compound & system & theory & remark & calculated majority-channel Ga s gap-level centroid, E − E_VBM [eV] & calculated lower edge of the majority-spin Ga s in-gap level relative to the valence band maximum [eV] & calculated maximum energy of the majority-spin Ga s-derived gap states above the VBM [eV] & filling of the majority-spin Ga s level in the gap [%] & fraction of the majority-spin Ga s in-gap state localized on Ga [%] \\
\hline
cubic ZnS (F-43m) with Ga on 1.56% of the Zn sites (4.0×10²⁰ cm⁻³) & periodic array of neutral dopants, at the undoped r2SCAN lattice, no spin-orbit coupling & TASK on r2SCAN geometries & not checked against measurements & 2.88 & 2.75 & 2.91 & 100 & 41 \\